DFT results

According to r2SCAN+rVV10, the SrHfO$_{3}$ (001) (orthorhombic perovskite structure)–Ba (110) interface (remark: this method failed a lab check: a work of adhesion's change between two substrates) has an interfacial work of separation of 0.88 J/m², a W$_{adh}$ (upper limit 2 × metal surface energy) of 0.80 J/m² and a Young contact angle θ$_{Y}$ of 0 deg. According to r2SCAN+rVV10, the KLuS$_{2}$ (10$\bar{1}$4) [R$\bar{3}$m]/Pb$_{2}$ZrTiO$_{6}$ (110) [I4mm] [perovskite (100)] interface has an interfacial work of separation of 1.55 J/m², a shortest film–substrate distance of 2.31 angstrom and an interfacial dipole of 0.38 eV.